DFT results

| Crystal | Space group | System | Functional | Remark | Result |
|---|---|---|---|---|---|
| AgCu₂MnSe₄ | I4̄2m | - | optB88-vdW | - | density of states within about 0.4 eV of the Fermi energy 0.505 states/eV per atom; DOS spin polarization near E_F 47.63 %; highest spin moment of any atom 2.525 μ_B |
| AgAu₂Mg₂ | P4/mbm | lithium at the silver position (LiAg), 1 in every 8 substituted | LDA | - | density of states within about 0.4 eV of the Fermi energy 0.301 states/eV per atom |
| Ga₂NiRhSr | I4̄m2 | copper at the rhodium position (CuRh), 1 in every 5 substituted | GGA-PBEsol | - | density of states within about 0.4 eV of the Fermi energy 0.491 states/eV per atom |
| CaSnZn | Cmc2₁ | - | BEEF-vdW | - | density of states within about 0.4 eV of the Fermi energy 0.136 states/eV per atom |
| HfMn₄Ru₄Ti₄Zr₃ | P4̄3m | - | r²SCAN | doubtful | density of states within about 0.4 eV of the Fermi energy 0.771 states/eV per atom; DOS spin polarization near E_F -55.47 %; Γ-point frequency of the computational cell's topmost phonon branch 249.4 cm^-1; highest spin moment of any atom 2.131 μ_B; orbital part of the moment on the most strongly magnetic element 0.021 μ_B; excess enthalpy over a mechanical mixture of F4̄3m ZrTiMnRu and F4̄3m HfTiMnRu 0.993 meV atom⁻¹ |
| C₅Si₂TiW₂ | R3m | nitrogen at the carbon position (NC) (site 3 of 5), 1 in every 20 substituted | GGA-PBEsol | - | density of states within about 0.4 eV of the Fermi energy 0.414 states/eV per atom |
| V5Al2C3 | R-3m | neutral C interstitial, 40-atom cell | HSE06 | - | density of states within about 0.4 eV of the Fermi energy 0.377 states/eV per atom |
| LaRh | P2₁/m | - | LDA | - | density of states within about 0.4 eV of the Fermi energy 0.514 states/eV per atom |
| AsHfPTi | P6₃mc | neutral arsenic vacancy (VAs), 32 atoms per supercell | optB88-vdW | - | density of states within about 0.4 eV of the Fermi energy 0.454 states/eV per atom |
| Al₂AuTi | P4/mmm | neutral titanium vacancy (VTi), 32 atoms per supercell | v2-sregTM | - | density of states within about 0.4 eV of the Fermi energy 0.493 states/eV per atom |
| C₂OSZr₈ | C2/m | - | MS-B86bl | - | density of states within about 0.4 eV of the Fermi energy 0.728 states/eV per atom |
| CoNiZnZr | F4̄3m | neutral antisite cobalt on the nickel sublattice (CoNi), 32 atoms per supercell | r²SCAN | doubtful: the cells may be in different spin or electronic states, so their differences needn't come from the stated change | density of states within about 0.4 eV of the Fermi energy 0.440 states/eV per atom; total spin magnetic moment of the cell 7.419 μ_B |
| Ti4Nb4Rh | I4/mmm | neutral Nb-on-Ti antisite, 27-atom cell | BLYP | - | density of states within about 0.4 eV of the Fermi energy 1.347 states/eV per atom |
| NbO₄Ti | Cm | neutral oxygen vacancy (VO) (site 8 of 9), 36 atoms per supercell | r2SCAN+rVV10 | - | density of states within about 0.4 eV of the Fermi energy 0.327 states/eV per atom |
| Al₃Ge₂NiSr₃ | P31m | - | HSE06 | - | density of states within about 0.4 eV of the Fermi energy 0.355 states/eV per atom |
| Pd3Bi | Pmma | neutral Pd vacancy (site 2 of 4), 32-atom cell | HSE06 | - | density of states within about 0.4 eV of the Fermi energy 0.361 states/eV per atom |
| GaGeIr₂La | P4/nmm | neutral gallium self-interstitial (Gaᵢ), 30 atoms per supercell | r²SCAN | - | density of states within about 0.4 eV of the Fermi energy 0.426 states/eV per atom |
| HfNiY | P4/nmm | neutral yttrium self-interstitial (Yᵢ), 24 atoms per supercell | GGA-PBEsol | - | density of states within about 0.4 eV of the Fermi energy 0.808 states/eV per atom |
| Ag₃Cu₅ | Cmmm | - | GAM | - | density of states within about 0.4 eV of the Fermi energy 0.283 states/eV per atom |
| CrMoW | P3m1 | neutral tungsten vacancy (VW) (14-fold site), 36 atoms per supercell | HLE17 | - | density of states within about 0.4 eV of the Fermi energy 0.814 states/eV per atom |
| Co5NiS8 | I-4m2 | - | LDA | - | density of states within about 0.4 eV of the Fermi energy 0.630 states/eV per atom |
| BPd₆SiSr₂ | R3̄m | - | GGA-PBEsol | - | density of states within about 0.4 eV of the Fermi energy 0.387 states/eV per atom |
| C₅Hf₂Nb₃ | C2/m | molybdenum at the niobium position (MoNb) (site 1 of 2), 1 in every 9 substituted | HSE06 | - | density of states within about 0.4 eV of the Fermi energy 0.220 states/eV per atom |
| SrLa2Rh9 | R-3m | neutral Rh vacancy (site 3 of 3), 36-atom cell | HSE06 | - | density of states within about 0.4 eV of the Fermi energy 0.647 states/eV per atom |
| N₃Sc₂Ti₂ | P1̄ | phosphorus at the nitrogen position (PN) (next to 3 Sc and 3 Ti), 1 in every 15 substituted | HSE06 | - | density of states within about 0.4 eV of the Fermi energy 0.295 states/eV per atom |
| Al₅CoY | P4/mmm | neutral yttrium vacancy (VY), 28 atoms per supercell | OFR2 | - | density of states within about 0.4 eV of the Fermi energy 0.370 states/eV per atom |
| LaP₂Pt₂Sr | P6₃/mmc | neutral antisite phosphorus on the platinum sublattice (PPt), 36 atoms per supercell | GGA-PBEsol | - | density of states within about 0.4 eV of the Fermi energy 0.357 states/eV per atom |
| La₂Pd₃Si₃ | Pmmn | - | r²SCAN | - | density of states within about 0.4 eV of the Fermi energy 0.549 states/eV per atom |
| Al₂C₂Ti₃V | P3̄m1 | boron at the carbon position (B_C) (site 2 of 3), 25% B doping | LDA | - | density of states within about 0.4 eV of the Fermi energy 0.482 states/eV per atom |
| B₂Mo₂Ta | P4/mbm | - | GGA-PBEsol | - | density of states within about 0.4 eV of the Fermi energy 0.458 states/eV per atom |
| Hf₄N₄Nb | I4/m | - | r2SCAN-L | - | density of states within about 0.4 eV of the Fermi energy 0.328 states/eV per atom |
| Ag₂Au₂BaMg₆ | Amm2 | - | r²SCAN | - | density of states within about 0.4 eV of the Fermi energy 0.486 states/eV per atom; excess enthalpy over a mechanical mixture of P6̄m2 BaMg₆Ag₄ and P6̄m2 BaMg₆Au₄ -11.99 meV atom⁻¹ |